First-principles data

Within DFT (PBEsol), cleavage through a sheet of interstitial He in the (0001) plane of Co (space group P63/mmc) (4.78 He per nm² or 1 per 4 primitive cells of the plane, neutral cell, cut between atomic planes 1.98 Å apart) (remark: not checked against measurements) is found to have a change in the work of rigid separation from the pure host value, per helium atom of -2.09 eV, a peak tensile stress in unrelaxed cleavage of 24.4 GPa and a relative change in peak traction with respect to the pure crystal of -32.8 %.